SbTlF6 (No. 148) by DFT-PBEsol (remark: doubtful) => lowest zone-center optical phonon frequency (negative if imaginary) 26.52 cm-1